Computed values

According to MACE-MPA-0 (machine-learned potential), BeGa2Ti3 in P-3m1, trigonal (remark: doubtful: the cell and its end members may not have kept one structure) has an energy of mixing from BeTi and GaTi in the Pm-3m structure of -1.438 meV/atom.